Computed values

Formula	Case	Method	Remark	Overall kinetic barrier for reaction and desorption (largest cumulative climb between any state and a later one) [eV]
hydroxylated monoclinic HfO2(-111), with 2.3 terminal OH, 2.3 bridging OH and 2.3 H2O per nm²	reaction O-H* + SiH3(NiPr2) → O-SiH3* + HNiPr2 (first ligand exchange), 1.31 nm² cell	HSE06-D3(BJ)//r2SCAN+rVV10	r2SCAN+rVV10 missed its lab check on barriers; a higher saddle may lie on the way; the by-product is still bonded; the path ends above the lowest product, and the step's own rise may be far lower	1.05